Simulation summary

Within r2SCAN, the niobium chromium carbide NbCr₂C₂ in #63 is found to have a maximum local magnetic moment of 2.22 Bohr magnetons, a magnetization of 0.00 T, an absolute DOS spin polarization at EF of 0.00 % and an energy change from FM to the most stable non-FM ordering of -161 meV per magnetic atom.